[HSE06] TiGeSiO6 [I212121]: magnetization M = 0.00 μB per atom
[r²SCAN] Ti3FeOs4 [Im-3m]: magnetization M = 0.00 μB per atom
[r²SCAN] Al3ScO6 [P2]: magnetization M = 0.00 μB per atom
[r²SCAN+rVV10] BeRbAs [P6_3/mmc]: magnetization M = 0.00 μB per atom
[PBEsol] Cs2NaGaH6 [Fm-3m]: magnetization M = 0.00 μB per atom
[r²SCAN+rVV10] La3SbSe2 [I4/mmm]: magnetization M = 0.00 μB per atom
[r²SCAN] AlCa6Li [I4/mmm]: magnetization M = 0.00 μB per atom
[r²SCAN] Li3Hg [I4/mmm]: magnetization M = 0.00 μB per atom